DFT results

AuSbTe2 (space group R3m, #160); PBE; N(E) within ~0.2 eV of E_F 0.568 states/eV per atom; Fermi velocity averaged over the Fermi surface 8.679 10⁵ m/s
ordered PdTe0.5Se1.5 (space group Pc, #7), -4.5% (001) biaxial strain, out-of-plane dimension fixed; optB86b-vdW; N(E) within ~0.4 eV of E_F 0.537 states/eV per atom